Within r2SCAN, PdAg2F4 (P21/c, #14) is found to have a bulk modulus of 58 GPa. Within r2SCAN, Co2S3 (R-3c) is found to have a bulk modulus of 144 GPa. PtHf2Si2 (P4/mbm, #127) was studied in r2SCAN, where its bulk modulus equals 185 GPa. CuIn2Se2S2 (C2) was studied in r²SCAN+rVV10, where its bulk modulus equals 39 GPa. manganese(IV) sulfate (C2/m, #12) was studied in r²SCAN+U+rVV10, where its bulk modulus equals 24 GPa. Sr2Rh4CuSb3 (P-4m2) was studied in r2SCAN, where its bulk modulus equals 108 GPa. Within r2SCAN, SiSe2O6 (P21/c, #14) is found to have a bulk modulus of 56 GPa. BaLaB2O6 (R-3, #148) was studied in r2SCAN, where its bulk modulus equals 74 GPa. Within r2SCAN, Mn3Ba2Sb2O2 (I4/mmm, #139) is found to have a bulk modulus of 55 GPa. Within r2SCAN, Co2HfSi2 (I4/mmm, #139) is found to have a bulk modulus of 207 GPa. Within r2SCAN, Ti2Pd9Sb (P4/mmm) is found to have a bulk modulus of 182 GPa. C8H18ClLiN2O4 (Fdd2, #43) was studied in r²SCAN+rVV10, where its bulk modulus equals 15 GPa.